The Hᵢ-Feᵢ associate in diamond cubic silicon [No. 227] (charge +2, spin 3/2, about Cs symmetry, nucleus: Si with 4 Si at 2.36 to 2.41 Å and 1 Fe at 2.77 Å, 2.77 Å from the atom with the most spin, mean of 2 alike) was studied in HSE06 (remark: the isotropic part lacks core polarization), where its principal ²⁹Si hyperfine value (smallest in size) equals -4.42 MHz, its principal ²⁹Si hyperfine value (middle in size) equals -4.96 MHz and its principal ²⁹Si hyperfine value (largest in size) equals -5.65 MHz. Within HSE06, N on C's site next to a vacancy of Si in 3C-SiC [F-43m] (3C polytype, charge 0, spin 3/2, about C3v symmetry, nucleus: Si with 4 C at 1.88 to 1.89 Å, 4.6 Å from the atom with the most spin, mean of 3 alike) (remark: a state with opposed spins is lower; not HSE06's ground state; the isotropic part lacks core polarization) is found to have a principal ²⁹Si hyperfine value (smallest in size) of -1.59 MHz, a principal ²⁹Si hyperfine value (middle in size) of -1.66 MHz and a principal ²⁹Si hyperfine value (largest in size) of -2.99 MHz. The C_N-C_N associate in β-silicon nitride [No. 176] (charge -1, spin 1/2, on the N site with 3 Si at a mean 1.73 Å and the N site with 3 Si at a mean 1.73 Å, about C3h symmetry, nucleus: Si with 4 N at 1.73 Å, 3.88 Å from the atom with the most spin, mean of 3 alike) was studied in HSE06 (remark: this charge is never the stable one; the isotropic part lacks core polarization), where its principal ²⁹Si hyperfine value (smallest in size) equals 0.77 MHz, its principal ²⁹Si hyperfine value (middle in size) equals 1.00 MHz and its principal ²⁹Si hyperfine value (largest in size) equals 1.39 MHz.